{"compound": "RbKBrI", "space_group": "P4/mmm", "system": "neutral I vacancy, 32-atom cell, from the pure elements", "method": "PBEsol", "formation energy [eV]": 3.62}
{"compound": "cubic Fe-Pd compound FePd7", "space_group": "#225", "system": "neutral Pd-site vacancy (next to 2 Fe and 10 Pd), iron-rich, 32 atoms/cell", "method": "PBEsol", "formation energy [eV]": 1.56}
{"compound": "tetragonal Y-Pd-Au-Ag compound YPdAuAg", "space_group": "#119", "system": "neutral Y-on-Ag antisite, pure-element reservoirs, 32-atom supercell", "method": "r2SCAN+SOC", "remark": "doubtful: it includes the strain energy of another functional's geometry", "formation energy [eV]": 0.42}
{"compound": "cubic Rh3Bi2S2 (rhodium bismuth sulfide)", "space_group": "#199", "system": "neutral Bi self-interstitial, pure-element reservoirs, 28-atom supercell", "method": "PBEsol", "formation energy [eV]": 3.02}
{"compound": "orthorhombic Cs2Pt3Te4 (cesium platinum telluride)", "space_group": "#69", "system": "neutral Pt-site vacancy (site 1 of 2), pure-element reservoirs, 36-atom supercell", "method": "PBEsol", "formation energy [eV]": 1.48}
{"compound": "monoclinic Ta2WV3C6 (tantalum tungsten vanadium carbide)", "space_group": "#12", "system": "neutral Ta-on-vanadium antisite (site 2 of 2), pure-element reservoirs, 24-atom supercell", "method": "mBEEF", "remark": "doubtful: it includes the strain energy of another functional's geometry", "formation energy [eV]": -0.22}
{"compound": "GaAl2BAs4", "space_group": "Pmm2", "system": "neutral B-on-Ga antisite, 64-atom cell, from the pure elements", "method": "MACE-MPA-0 (machine-learned potential)", "formation energy [eV]": 1.61}
{"compound": "tetragonal Sc-Ni-In compound Sc4NiIn3", "space_group": "#123", "system": "neutral Sc-on-In antisite (site 2 of 2), pure-element reservoirs, 32-atom supercell", "method": "r2SCAN", "formation energy [eV]": 0.96}
{"compound": "LaYAuZn", "space_group": "F-43m", "system": "neutral Au-on-Zn antisite, 32-atom cell, from the pure elements", "method": "optPBE-vdW", "formation energy [eV]": -1.11}
{"compound": "MnPd9Ga2", "space_group": "P4/mmm", "system": "neutral Pd vacancy (site 3 of 4), 48-atom cell, from the pure elements", "method": "PET-OMat-S (machine-learned potential)", "remark": "not the ground state", "formation energy [eV]": 0.95}
{"compound": "Sc4Pt2AgCu", "space_group": "R-3m", "system": "neutral Cu-on-Ag antisite, 32-atom cell, from the pure elements", "method": "optPBE-vdW", "remark": "doubtful: it includes the strain energy of another functional's geometry", "formation energy [eV]": -0.17}
{"compound": "orthorhombic Fe-Ga compound Fe5Ga3", "space_group": "#65", "system": "neutral Fe-site vacancy (site 1 of 3), iron-rich, 32 atoms/cell", "method": "r2SCAN", "formation energy [eV]": 1.47}
{"compound": "PbSb2O6-type manganese antimonate", "system": "neutral Mn self-interstitial, pure-element reservoirs, 27-atom supercell", "method": "AM05", "remark": "doubtful: it includes the strain energy of another functional's geometry", "formation energy [eV]": 1.79}
{"compound": "orthorhombic LaTa2N4 (lanthanum tantalum nitride)", "space_group": "#63", "system": "neutral N-site vacancy (next to 2 Ta), pure-element reservoirs, 42-atom supercell", "method": "r2SCAN", "formation energy [eV]": 3.20}
{"compound": "Cu9Al4", "space_group": "P-43m", "system": "neutral Cu vacancy (site 4 of 6), 52-atom cell, Al-rich", "method": "optB86b-vdW", "remark": "doubtful: it includes the strain energy of another functional's geometry", "formation energy [eV]": 0.42}
{"compound": "tetragonal Y2Sc2CSb2", "space_group": "#139", "system": "neutral Sb-on-Y antisite, pure-element reservoirs, 35-atom supercell", "method": "PET-OMAD-S (machine-learned potential)", "formation energy [eV]": 2.90}
{"compound": "tetragonal Y-Au-Zn compound Y4Au3Zn", "space_group": "#123", "system": "neutral Zn-site vacancy, pure-element reservoirs, 32-atom supercell", "method": "BEEF-vdW", "remark": "doubtful: it includes the strain energy of another functional's geometry", "formation energy [eV]": 1.43}
{"compound": "trigonal Y2CI2", "space_group": "#164", "system": "neutral C-site vacancy, pure-element reservoirs, 45-atom supercell", "method": "LDA", "remark": "doubtful: it includes the strain energy of another functional's geometry", "formation energy [eV]": 0.49}
{"compound": "Ag3InTiSe4", "space_group": "P-43m", "system": "neutral Ag-on-Ti antisite, 36-atom cell, from the pure elements", "method": "LDA", "remark": "doubtful: it includes the strain energy of another functional's geometry", "formation energy [eV]": 4.77}
{"compound": "orthorhombic Ca-Mg-In compound CaMgIn", "space_group": "#62", "system": "neutral Ca-site vacancy, pure-element reservoirs, 24-atom supercell", "method": "MS-B86bl", "remark": "doubtful: it includes the strain energy of another functional's geometry", "formation energy [eV]": 2.25}
{"compound": "monoclinic Sr-Pt-Au compound Sr3Pt7Au2", "space_group": "#12", "system": "neutral Pt-on-Au antisite, pure-element reservoirs, 36-atom supercell", "method": "r2SCAN+SOC", "remark": "doubtful: it includes the strain energy of another functional's geometry", "formation energy [eV]": 0.00}
{"compound": "tetragonal SrLaGe4 (strontium lanthanum germanide)", "space_group": "#119", "system": "neutral Sr-site vacancy, pure-element reservoirs, 30-atom supercell", "method": "r2SCAN+SOC", "remark": "doubtful: it includes the strain energy of another functional's geometry", "formation energy [eV]": 3.01}
{"compound": "tetragonal TiHfCN", "space_group": "#123", "system": "neutral Ti-site vacancy, pure-element reservoirs, 32-atom supercell", "method": "PBEsol", "remark": "doubtful: the cell's symmetry or starting geometry may have kept it from a lower structure", "formation energy [eV]": 5.93}
{"compound": "α-lithium magnesium nitride", "space_group": "#216", "system": "neutral Li-site vacancy, pure-element reservoirs, 48-atom supercell", "method": "PBEsol", "formation energy [eV]": 1.99}
{"compound": "tetragonal Hf-Ir-Ga compound HfIrGa5", "space_group": "#123", "system": "neutral Hf self-interstitial, pure-element reservoirs, 28-atom supercell", "method": "r2SCAN", "formation energy [eV]": -0.02}
{"compound": "monoclinic Sn2Ge3Si7", "space_group": "#6", "system": "neutral Si-site vacancy (site 4 of 7), pure-element reservoirs, 24-atom supercell", "method": "r2SCAN", "formation energy [eV]": 2.53}
{"compound": "orthorhombic Ba-Ag-Sn compound Ba5Ag2Sn", "space_group": "#69", "system": "neutral Ba-site vacancy (site 1 of 3), pure-element reservoirs, 32-atom supercell", "method": "r2SCAN", "formation energy [eV]": 0.58}
{"compound": "HfTiIr4Zn2", "space_group": "P4/mmm", "system": "neutral Hf vacancy, 32-atom cell, from the pure elements", "method": "vdW-DF-cx", "remark": "doubtful: it includes the strain energy of another functional's geometry", "formation energy [eV]": 5.73}
{"compound": "hexagonal ordered In0.5Ga0.5Se", "space_group": "#187", "system": "neutral In-on-Se antisite (site 1 of 4), pure-element reservoirs, 48-atom supercell", "method": "optPBE-vdW", "remark": "doubtful: it includes the strain energy of another functional's geometry", "formation energy [eV]": 2.28}
{"compound": "tetragonal La-Cu-Ga-Sn compound LaCu2GaSn", "space_group": "#129", "system": "neutral Cu-on-La antisite, pure-element reservoirs, 30-atom supercell", "method": "r2SCAN+SOC", "remark": "doubtful: it includes the strain energy of another functional's geometry", "formation energy [eV]": 4.19}
{"compound": "kotulskite (palladium monotelluride)", "system": "neutral Pd-site vacancy, tellurium-rich, 32 atoms/cell", "method": "SevenNet-l3i5 (machine-learned potential)", "formation energy [eV]": -0.47}
{"compound": "tetragonal ordered Mg0.25Zn0.75O", "space_group": "#139", "system": "neutral O-site vacancy (next to 2 Mg and 4 Zn), pure-element reservoirs, 40-atom supercell", "method": "PBEsol", "formation energy [eV]": 4.76}